Q: What does DFT (r2SCAN) give for Ag24CuP23S24 (Cm)?
A: The mean atomic volume is 20.8 Å3/atom.

Q: What does DFT (PBEsol) give for Hf5N2 (C2/c)?
A: The enthalpy of formation is -1.15 eV atom⁻¹.

Q: What does a hydrogen-like model (on r2SCAN+rVV10's band mass) give for As on S's site in MoS2 (P63/mmc) (remark: a hydrogen-like estimate)?
A: The acceptor CTL w.r.t. VBM is 0.09 eV and the depth of the defect's deepest level from the nearer band edge is 0.09 eV.

Task: estimate the DFT (r2SCAN) result for Pd2Si3 (P63/mmc).
Answer: calculated electronic band gap 0.00 eV

Q: What does r2SCAN, harmonic give for Tm2AlTe (Cmcm)?
A: The lowest optical phonon frequency ω_opt(Γ) in r2SCAN (< 0 if imaginary) is 48 cm^-1, the highest optical phonon frequency at the Gamma point calculated with r2SCAN without LO/TO splitting is 319 cm^-1, the DFT (r2SCAN) frequency of the lowest-lying period-doubling lattice mode (imaginary taken as negative) is 28 cm^-1, the r2SCAN imaginary soft-mode frequency (most negative value, 0 if none) is 0 cm^-1, the phonon cutoff frequency from r2SCAN is 319 cm^-1 and the ⟨ω_ph⟩ (r2SCAN) is 136 cm^-1.

Q: What does a calculation of effective masses (r2SCAN on HSE06's structure, without spin-orbit coupling) give for Cu2InBS4 (I-4)?
A: The energy separation between the VBM and the opposite-spin valence band edge is 0.00 eV.

Task: estimate the r2SCAN+rVV10 result for the (0001) surface of gurimite (Ba3V2O8).
Answer: IP 4.74 eV

Q: What does DFT (PBEsol) give for the (011) surface of Hf3SnC (Cmcm)?
A: The E_vac − E_F is 3.79 eV.